| Crystal | System | Method | Remark | Result |
|---|---|---|---|---|
| amorphous In-Ga oxide (In:Ga = 2:1) | O atom (bonded to 4 In; 2.63 Å from the defect) at an O vacancy (charge 0; the missing O was bonded to 4 In; nearest metals In at 1.6 Å, In at 2.2 Å, In at 2.2 Å, In at 2.6 Å and In at 3.6 Å) | LAK on r²SCAN geometries | such values missed their lab check; a learned potential made the glass | ¹⁷O quadrupolar coupling constant C_Q -1.47 MHz |
| amorphous indium gallium zinc oxide with an atomic ratio of In:Ga:Zn = 3:1:2 | O atom (bonded to 3 In and 1 Zn; 3.31 Å from the defect) at an O vacancy with one H 2.3 Å away (charge -1; as H on metal; the missing O was bonded to 3 In and 1 Ga; the metals nearest to the vacant site are Ga at 1.8 Å, In at 2.1 Å, In at 2.3 Å, In at 2.7 Å and Zn at 3.0 Å) | LAK on r²SCAN geometries | such values missed their lab check; a learned potential made the glass; the structure isn't a minimum in HSE06; it may ionize in a larger cell; metals trap two of the electrons, and in HSE06 such forms are almost never as stable as charge +1 | ¹⁷O quadrupolar coupling constant C_Q 2.68 MHz |
| non-crystalline In-Ga oxide of metal composition In:Ga = 1:1 | O atom (bonded to 2 In and 1 Ga; 3.33 Å from the defect) at an O vacancy (charge 0; the missing O was bonded to 1 In and 2 Ga; nearest metals Ga at 1.4 Å, In at 1.9 Å, Ga at 2.2 Å, In at 3.6 Å and Ga at 3.7 Å) | r2SCAN meta-GGA | such values missed their lab check; a learned potential made the glass | ¹⁷O quadrupolar coupling constant C_Q 3.74 MHz; η (EFG) 0.62 |
| amorphous Ga-Zn oxide (Ga:Zn = 5:1) | O atom (bonded to 3 Ga; 3.08 Å from the defect) at an O vacancy (charge 0; the missing O was bonded to 3 Ga; nearest metals Ga at 1.2 Å, Ga at 1.7 Å, Ga at 2.6 Å, Ga at 3.1 Å and Ga at 3.1 Å) | r2SCAN meta-GGA | such values missed their lab check; a learned potential made the glass; includes a lasting rearrangement of the glass | ¹⁷O quadrupolar coupling constant C_Q 5.81 MHz; η (EFG) 0.36 |